Simulation summary

When the reaction Ru(EtCp)2 → C14H17Ru* + H* (by C-H scission, on the surface's metal atoms; Ru(EtCp)2 = bis(ethylcyclopentadienyl)ruthenium) at a full inhibitor layer of diethyl sulfide (bound by Et2S → C2H5S* + C2H5*; 2.2 per nm²), less one molecule per cell, on pristine (100) surface of TiN (10 Pa gas pressure, 1.78 nm² cell) is calculated with transition-state theory on r²SCAN+rVV10 (remark: not checked against measurements; assumes that the H is carried off; no saddle was found; other bonds change too; the inhibitors move aside, over an unknown barrier; the products lie above the transition state; with estimated vibrations), the log10 of the net turnover frequency in s⁻¹ at 150 °C, neglecting competing reactions is 0.0, the log10 of the net turnover frequency in s⁻¹ at 250 °C, neglecting competing reactions is -0.2 and the log10 of the net turnover frequency in s⁻¹ at 350 °C, neglecting competing reactions is -0.2.

When the reaction Hf(NMe2)4 → Hf(NMe2)3* + NMe2* (Hf(NMe2)4 = tetrakis(dimethylamido)hafnium) at a full inhibitor layer of 1-octanethiol (bound by OctSH → C8H17S* + ½ H2; 6.1 per nm²), less one molecule per cell, on clean tungsten (110) surface (10 Pa gas pressure, 1.48 nm² cell) is calculated with transition-state theory on optB88-vdW//r²SCAN+rVV10 (remark: not checked against measurements; from a constrained structure, not a true saddle; the final products' energy is unknown; the inhibitors move aside, over an unknown barrier; with estimated vibrations), the log10 of the net turnover frequency in s⁻¹ at 150 °C, neglecting competing reactions is -88.6, the log10 of the net turnover frequency in s⁻¹ at 250 °C, neglecting competing reactions is -73.0 and the log10 of the net turnover frequency in s⁻¹ at 350 °C, neglecting competing reactions is -62.4.

When the reaction O-[C3H9Si]* + Si(NCO)4 → O-Si(NCO)3* + [C3H9Si]NCO at a full inhibitor layer of (dimethylamino)trimethylsilane (bound by SiMe3(NMe2) + H* → SiC3H9* + C2H7N; 0.7 per nm²) on methylated amorphous SiO$_{2}$ as a model for SiOCH, with 2.8 Si–CH$_{3}$ nm⁻² and 1.4 OH nm⁻² (10 Pa gas pressure, 1.45 nm² cell) is calculated with transition-state theory on rev-vdW-DF2//r²SCAN+rVV10 (remark: not checked against measurements; one patch of a glass that a learned potential made; the slab may have a lower form; with estimated vibrations), the log10 of the net turnover frequency in s⁻¹ at 150 °C, neglecting competing reactions is -23.4, the log10 of the net turnover frequency in s⁻¹ at 250 °C, neglecting competing reactions is -19.4 and the log10 of the net turnover frequency in s⁻¹ at 350 °C, neglecting competing reactions is -16.7.

We ran transition-state theory on r²SCAN+rVV10 on the reaction HfCp(OMe)3 → Hf(C5H5)(OMe)2* + OMe* (HfCp(OMe)3 = (cyclopentadienyl)trimethoxohafnium) at a full inhibitor layer of acetylacetone (enol) (bound by Hacac → C5H7O2* + ½ H2; 2.7 per nm²), less one molecule per cell, on clean copper (111) surface (10 Pa gas pressure, 1.48 nm² cell) (remark: not checked against measurements; a lower path may exist; the inhibitors move aside, over an unknown barrier; the product can fall back, so it assumes a further step that takes 1 s; with estimated vibrations) and found that its log10 of the net turnover frequency in s⁻¹ at 150 °C, neglecting competing reactions is -12.2, its log10 of the net turnover frequency in s⁻¹ at 250 °C, neglecting competing reactions is -13.0 and its log10 of the net turnover frequency in s⁻¹ at 350 °C, neglecting competing reactions is -13.5.

We ran transition-state theory on optB88-vdW//r²SCAN+rVV10 on the reaction Si-H* + SnCl4 → Si-SnCl3* + HCl on silicon (100) surface, 2×1 dimer reconstruction, with one hydrogen atom on each dimer atom (10 Pa gas pressure, 1.18 nm² cell) (remark: r2SCAN+rVV10 missed its lab check on sticking probabilities; an approximate top, which may be no true saddle) and found that its log10 of the net turnover frequency in s⁻¹ at 150 °C, neglecting competing reactions is -6.9, its log10 of the net turnover frequency in s⁻¹ at 250 °C, neglecting competing reactions is -5.4, its log10 of the net turnover frequency in s⁻¹ at 350 °C, neglecting competing reactions is -4.4 and its log10 of the net turnover frequency in s⁻¹ at 450 °C, neglecting competing reactions is -3.7.

We ran transition-state theory on HSE06-D3(BJ)//r²SCAN+rVV10 on the reaction O-H* + Hf(MeCp)2Me(OMe) → O-Hf(MeCp)2Me* + MeOH (Hf(MeCp)2Me(OMe) = methoxo(methyl)bis(methylcyclopentadienyl)hafnium) at a full inhibitor layer of ethanol (bound by EtOH + OH* → C2H5O* + H2O; 5.9 per nm²), less one molecule per cell, on amorphous HfO2 with 6.7 OH per nm² (1.19 nm² cell, gas at 10 Pa) (remark: not checked against measurements; a spectator ligand has slipped on or left its metal; one patch of a glass that a learned potential made; with estimated vibrations) and found that its log10 of the net turnover frequency in s⁻¹ at 150 °C, neglecting competing reactions is -26.3, its log10 of the net turnover frequency in s⁻¹ at 250 °C, neglecting competing reactions is -22.1 and its log10 of the net turnover frequency in s⁻¹ at 350 °C, neglecting competing reactions is -19.2.

We ran transition-state theory on r²SCAN+rVV10 on the reaction HfCl4 → HfCl3* + Cl* at a full inhibitor layer of trimethoxy(propyl)silane (bound by Si(nPr)(OMe)3 → SiC6H15O3* + ½ H2; 1.9 per nm²) on clean ruthenium (0001) surface (10 Pa gas pressure, 1.57 nm² cell) (remark: not checked against measurements; from a constrained structure, not a true saddle; the inhibitors move aside, over an unknown barrier; the top may be a constrained point on the way into the layer; with estimated vibrations) and found that its log10 of the net turnover frequency in s⁻¹ at 350 °C, neglecting competing reactions is 2.0.

When the reaction [C6H5N]H* + MoO2Cl2 → [C6H5N]MoOCl2(OH)* at a full inhibitor layer of aniline (bound by aniline + OH* → C6H6N* + H2O; 3.6 per nm²) on (0001) surface of wurtzite CoO bearing 5.7 bridging OH groups per square nanometre, representing cobalt native oxide (10 Pa gas pressure, 1.40 nm² cell) is calculated with transition-state theory on r²SCAN+rVV10 (remark: not checked against measurements; an unconfirmed saddle; its electronic state is in doubt; other bonds change too; the product can fall back, so it assumes a further step that takes 1 s; with estimated vibrations), the log10 of the net turnover frequency in s⁻¹ at 250 °C, neglecting competing reactions is -5.8, the log10 of the net turnover frequency in s⁻¹ at 400 °C, neglecting competing reactions is -3.8 and the log10 of the net turnover frequency in s⁻¹ at 550 °C, neglecting competing reactions is -4.9.

When the reaction [C4H9S]* + Ru(EtCp)2 → EtCp* + [C4H9S]Ru(EtCp) (Ru(EtCp)2 = bis(ethylcyclopentadienyl)ruthenium) at a full inhibitor layer of butanethiol (bound by BuSH → C4H9S* + ½ H2; 5.0 per nm²), less one molecule per cell, on Mo(110) + (2×1)-O(3-fold hollow) at θ = 1/2 (10 Pa gas pressure, 1.82 nm² cell) is calculated with transition-state theory on rev-vdW-DF2//r²SCAN+rVV10 (remark: not checked against measurements; a higher saddle may lie on the way; from a constrained structure, not a true saddle; the reference layer relaxed to a lower form; with estimated vibrations), the log10 of the net turnover frequency in s⁻¹ at 150 °C, neglecting competing reactions is -37.4, the log10 of the net turnover frequency in s⁻¹ at 250 °C, neglecting competing reactions is -30.4 and the log10 of the net turnover frequency in s⁻¹ at 350 °C, neglecting competing reactions is -25.6.

We ran transition-state theory on ωB97M-V//r²SCAN+rVV10 on the reaction O-[C3H9Si]* + Ru(EtCp)2 → O-Ru(EtCp)* + [C3H9Si]EtCp (Ru(EtCp)2 = bis(ethylcyclopentadienyl)ruthenium) at a full inhibitor layer of (dimethylamino)trimethylsilane (bound by SiMe3(NMe2) + H* → SiC3H9* + C2H7N; 2.5 per nm²) on amorphous Si$_{2}$N$_{2}$O surface terminated with 1.7 NH$_{2}$, 3.4 OH and 3.4 NH groups per nm² (10 Pa gas pressure, 1.18 nm² cell) (remark: not checked against measurements; from a constrained structure, not a true saddle; its edge-sharing tetrahedra may be unusually reactive; one patch of a glass that a learned potential made; the final products' energy is unknown; the slab has a lower form; with estimated vibrations) and found that its log10 of the net turnover frequency in s⁻¹ at 150 °C, neglecting competing reactions is -57.2, its log10 of the net turnover frequency in s⁻¹ at 250 °C, neglecting competing reactions is -46.6 and its log10 of the net turnover frequency in s⁻¹ at 350 °C, neglecting competing reactions is -39.4.

When the reaction Ru(C5H5)* + H2 → RuH* + CpH on amorphous WO3 with 4.1 OH per nm² (a model of tungsten's native oxide), carrying the product of O-H* + RuCp2 → O-Ru(C5H5)* + CpH (10 Pa gas pressure, 1.46 nm² cell) is calculated with transition-state theory on rev-vdW-DF2//r²SCAN+rVV10 (remark: not checked against measurements; one patch of a glass that a learned potential made; the precursor's own reaction is doubtful; the product can fall back, so it assumes a further step that takes 1 s; with estimated vibrations), the log10 of the net turnover frequency in s⁻¹ at 150 °C, neglecting competing reactions is -13.9, the log10 of the net turnover frequency in s⁻¹ at 250 °C, neglecting competing reactions is -13.4, the log10 of the net turnover frequency in s⁻¹ at 350 °C, neglecting competing reactions is -13.1 and the log10 of the net turnover frequency in s⁻¹ at 450 °C, neglecting competing reactions is -12.9.

When the reaction Ge-H* + SiH3Cl → Ge-Cl* + SiH4 on Si$_{0.5}$Ge$_{0.5}$(100)-2×1 surface with one hydrogen atom bonded to each end of every dimer (10 Pa gas pressure, 1.22 nm² cell) is calculated with transition-state theory on optB88-vdW//r²SCAN+rVV10 (remark: r2SCAN+rVV10 missed its lab check on sticking probabilities; one random arrangement of the alloy), the log10 of the net turnover frequency in s⁻¹ at 150 °C, neglecting competing reactions is -12.0, the log10 of the net turnover frequency in s⁻¹ at 250 °C, neglecting competing reactions is -9.4, the log10 of the net turnover frequency in s⁻¹ at 350 °C, neglecting competing reactions is -7.7 and the log10 of the net turnover frequency in s⁻¹ at 450 °C, neglecting competing reactions is -6.4.

We ran transition-state theory on HSE06-D3(BJ)//r²SCAN+rVV10 on the reaction Ru(C5H5)(CO)2* + H2 → RuH(CO)2* + CpH on β-Si3N4(0001) with 6.0 OH and 6.0 NH per nm², carrying the product of O-H* + RuCpEt(CO)2 → O-Ru(C5H5)(CO)2* + C2H6 (10 Pa gas pressure, 1.50 nm² cell) (remark: not checked against measurements; a lower path may exist; the slab has a lower form; with estimated vibrations) and found that its log10 of the net turnover frequency in s⁻¹ at 150 °C, neglecting competing reactions is -19.1, its log10 of the net turnover frequency in s⁻¹ at 250 °C, neglecting competing reactions is -14.8, its log10 of the net turnover frequency in s⁻¹ at 350 °C, neglecting competing reactions is -11.8 and its log10 of the net turnover frequency in s⁻¹ at 450 °C, neglecting competing reactions is -9.7.